Calculated properties

moncheite (PtTe₂), Na_Pt defect, 1/9 substitution / LDA / average DOS within approximately ±0.4 eV of the Fermi level 0.461 states/eV per atom